Q: What does hybrid DFT (HSE06) give for a (001)-oriented surface of magnesium orthosilicate (Mg2SiO4) (space group Fddd) (film 5.4 angstroms in thickness)?
A: The calculated bandgap is 4.95 eV.
In experiments on bulk Mg2SiO4 (forsterite, Pnma), the band gap is 8.7 eV (300 K, normal-incidence specular reflectance).

Q: What does DFT (r2SCAN) give for Sr4Ag6AlGaSn8 (space group I-42m)?
A: The cell volume per atom is 25.3 Å³ per atom.

Task: estimate the HSE12s result for Cr2Rh3Zn (space group P4/mmm).
Answer: DOS near EF (about ±0.2 eV) 0.417 states/eV per atom, spin polarisation in the vicinity of the Fermi level 45.68 % and largest single-site spin moment (m_max) 3.336 μB

Q: What does DFT (r2SCAN) give for Ba substituting for Ca in CaB2H8 (space group P42/m) (1 in 4)?
A: The ΔE_sub is -0.36 eV.

Task: estimate the revTPSS result for a neutral Se-on-Pb antisite (site 1 of 2) in Pb2SeTe (space group C2/m) (36-atom cell, from the pure elements) (remark: doubtful: it includes the strain energy of another functional's geometry).
Answer: E_f 1.83 eV

Task: estimate the DFT (LDA) result for Mg5PdZn2 (space group Fmmm).
Answer: DOS near EF (about ±0.4 eV) 0.303 states/eV per atom

Q: What does r2SCAN+SOC give for the neutral Ga self-interstitial (Ga_i) in YRh2GaSi (space group P4/nmm) (30-atom supercell, elemental reference states) (remark: doubtful: it includes the strain energy of another functional's geometry)?
A: The E_f is 2.43 eV.

Q: What does DFT (PBEsol) give for the (010) surface of Ge5S2Se2Te (space group Cm) (5.9 Å film)?
A: The electron affinity χ is 4.24 eV.